Computed values

Task: estimate the DFT (PBEsol) result for the (11-20) surface of MgCd2Se2Te (P3m1) (4.4 Å film).
Answer: conduction band minimum below the vacuum level 3.53 eV

Q: What does DFT (PBEsol) give for a cubic Cs2NaTiF6(110) slab (Fm-3m, #225) (9.3 Å film)?
A: The conduction band minimum below the vacuum level is 1.99 eV.

Task: estimate the HSE06 hybrid DFT result for the (001) surface of LaAsP (P21/c) (10.1 Å film).
Answer: conduction band minimum below the vacuum level 3.06 eV

Task: estimate the HLE16 result for the (10-10) surface of Cd3S2Se (P63mc) (7.3 Å film).
Answer: conduction band minimum below the vacuum level 4.72 eV

Q: What does DFT (PBEsol) give for the (100) surface of SrO2 (Immm) (10.5 Å film)?
A: The conduction band minimum below the vacuum level is 1.62 eV.

Task: estimate the HSE06 hybrid DFT result for a tetragonal anhydrous magnesium sulfate(100) slab (I-4, #82) (10.4 Å film).
Answer: conduction band minimum below the vacuum level 2.81 eV

Task: estimate the r2SCAN+D3(BJ)-ATM result for a monoclinic VNbO4(010) slab (C2/c, #15) (10.0 Å film).
Answer: conduction band minimum below the vacuum level 4.82 eV

Q: What does DFT-LDA give for a nanosheet of monoclinic Sn3S4Se2 (C2/m, #12) (2 layers)?
A: The conduction band minimum below the vacuum level is 5.38 eV.

Q: What does DFT (PBEsol) give for the point defect v_Pt^0 in a sheet of Ge2PtS2Te2 (35-atom cell)?
A: The conduction band minimum below the vacuum level is 5.36 eV.

Task: estimate the r2SCAN meta-GGA result for a tetragonal Sr2Ti2As2OF2(100) slab (I4/mmm, #139) (8.0 Å film).
Answer: conduction band minimum below the vacuum level 2.46 eV

Q: What does DFT (PBEsol) give for the (110) surface of LiTlSe2 (I-42d) (8.4 Å film)?
A: The conduction band minimum below the vacuum level is 4.68 eV.

Q: What does DFT (PBEsol) give for an orthorhombic mercury(II) selenide(100) slab (Pmn2_1, #31) (7.9 Å film) (remark: doubtful: a label or description may not fit the structure that was computed)?
A: The conduction band minimum below the vacuum level is 4.62 eV.